Calculated properties

Crystal	Symmetry	Case	Method	Remark	Result
Al3PAs2	I-4m2	(100) surface, 4.0 Å film	PBE+D3	-	ionization energy 5.7 eV
Sn2GeSiO8	C2	-	DFT (LDA)	doubtful: it includes the strain energy of another functional's geometry	energy of formation -2.0 eV/atom
cubic Co(001) surface	Fd-3m	7.5 Å film	DFT-PBEsol	-	mean distance to the nearest neighbour 2.303 Å; distance between the film's outermost nuclei 6.354 Å; shortest distance between two atoms 2.143 Å
orthorhombic PtNiGeSi	Pmn2<sub>1</sub>	-	DFT-PBEsol	-	energy of formation -0.5 eV/atom
InSb	-	(110) film, about 9 Å thick, with As for the outermost Sb	DFT-PBE	-	ionization energy 4.7 eV
orthorhombic Li<sub>2</sub>TaNbO<sub>6</sub> (lithium tantalum niobium oxide)	Amm2	(010) facet, 10.0 Å film	DFT-PBE	-	mean distance to the nearest neighbour 1.896 Å; distance between the film's outermost nuclei 9.232 Å; shortest distance between two atoms 1.771 Å
YLuN2	P4/mmm	-	DFT (LDA)	-	energy of mixing from YN and LuN in the Fm-3m structure 19.77 meV/atom
millerite (NiS)	-	(11-20) facet, 4.7 Å film	DFT-PBEsol	-	density of states within about 0.2 eV of the Fermi level 0.750 states/eV per atom
orthorhombic InSc<sub>2</sub>N<sub>3</sub> (indium scandium nitride)	Amm2	Sn<sub>In</sub> defect (site 1 of 2), 1 in 4	DFT-PBEsol	-	lattice constant a 4.562 Å; lattice constant b 3.718 Å; lattice constant c 19.37 Å; mean distance from the doped site to its 5 nearest neighbours 2.163 Å; change in volume per atom 0.073 %
hexagonal NaSnP (sodium tin phosphide)	P6<sub>3</sub>mc	(11-20) facet, 9.8 Å film	TPSS	-	electron affinity 3.5 eV
triclinic Na<sub>2</sub>BaSnO<sub>4</sub> (sodium barium tin oxide)	P-1	-	DFT-PBEsol	-	lattice constant a 3.356 Å; lattice constant b 5.867 Å; lattice constant c 6.582 Å; density 4.912 g/cm³; mean distance to the nearest neighbour 2.229 Å; mean distance from Na to its 5 nearest neighbours 2.408 Å
AuIn2	P4/nmm	neutral In vacancy (next to 1 Au and 12 In), 24-atom cell	r2SCAN+rVV10	doubtful	density of states within about 0.4 eV of the Fermi level 0.371 states/eV per atom
monoclinic MgZn<sub>2</sub>CdO<sub>4</sub> (magnesium zinc cadmium oxide)	Pm	-	MACE-MPA-0 (machine-learned potential)	-	bulk modulus 98 GPa
2H-MoTe<sub>2</sub>	P6<sub>3</sub>/mmc	V<sub>Mo</sub><sup>0</sup> defect, 24-atom cell, Te-rich	DFT (LDA)	doubtful: it includes the strain energy of another functional's geometry	defect formation energy 2.5 eV
monoclinic Al<sub>3</sub>InPAs<sub>3</sub>	Pm	Al<sub>In</sub><sup>0</sup> defect, 32-atom cell	DFT-PBEsol	-	mean outward shift of the defect site's first shell of neighbours -0.139 Å; largest shift of a host atom 0.142 Å
HfTa2Nb3N6	Pm	Zr substituting for Nb (site 1 of 3), 1 in 6	PET-MAD-S 1.6 (machine-learned potential)	-	substitution energy -1.3 eV
trigonal HgTiN<sub>2</sub> (mercury titanium nitride)	P3m1	(11-20) facet, 5.1 Å film	AM05	-	surface energy 1.2 J/m2
Sb2SSeTe	Pm	2D slab, 2 layers thick	PBEsol+D3(BJ)	doubtful	electron affinity 4.4 eV
Ge4S2SeTe	Pm	-	DFT (LDA)	-	bulk modulus 40 GPa
IrAl3	Pm-3m	(111) surface, 11.1 Å film	DFT-PBEsol	doubtful: the k-mesh, or the interpolation on it, may be too coarse	surface energy 1.1 J/m2
orthorhombic Ti<sub>3</sub>CN<sub>2</sub>	Immm	V<sub>Ti</sub><sup>0</sup> defect (site 2 of 2), 30-atom cell	DFT (LDA)	-	density of states within about 0.4 eV of the Fermi level 0.270 states/eV per atom
trigonal HfSSe	P3m1	Ta<sub>Hf</sub> defect, 1 in 9	DFT (LDA)	-	calculated gap between filled and empty levels 0.000 eV
Pt2STe	P21/m	(010) surface, 7.5 Å film	DFT-PBEsol	-	density of states within about 0.2 eV of the Fermi level 0.432 states/eV per atom
hexagonal Na<sub>3</sub>Bi	P6<sub>3</sub>/mmc	-	DFT (LDA)	-	volume 29 Å³/atom
tetragonal BaCr<sub>2</sub>As<sub>2</sub> (barium chromium arsenide)	I4/mmm	(101) facet, 11.4 Å film	DFT-r2SCAN	not the ground state	density of states within about 0.2 eV of the Fermi level 0.559 states/eV per atom; spin polarisation near the Fermi level 2.86 %; largest spin moment on one atom 3.267 μB
tetragonal AuAg<sub>9</sub>In<sub>2</sub> intermetallic	P4/mmm	Al<sub>In</sub> defect, 1 in 4	DFT-PBEsol	doubtful	substitution energy -0.1 eV
trigonal Mo<sub>4</sub>S<sub>7</sub>Se	P3m1	-	r2SCAN+D3(BJ)	-	lattice constant a 3.185 Å; lattice constant c 24.82 Å
B20 RhSi	P2<sub>1</sub>3	Ga<sub>Si</sub> defect, 1 in 16	DFT-PBE	-	lattice constant a 4.729 Å; mean distance from the doped site to its 7 nearest neighbours 2.591 Å; change in volume per atom 0.761 %
NaO<sub>2</sub> (sodium oxide)	-	(010)-oriented film, about 8 Å thick, with C for the outermost O	DFT-PBEsol	-	density of states within about 0.2 eV of the Fermi level 0.357 states/eV per atom
PdAu	R-3m	Cu substituting for Pd, 1 in 16	DFT-PBE	-	lattice constant a 2.873 Å; lattice constant c 13.85 Å; mean distance from the doped site to its 12 nearest neighbours 2.834 Å; change in volume per atom -0.458 %
orthorhombic WMo intermetallic	Cmmm	(100) facet, 6.3 Å film	DFT-PBEsol	-	work function 4.1 eV
tetragonal Pb<sub>2</sub>SSe	P4/mmm	-	DFT-PBEsol	-	volume 27 Å³/atom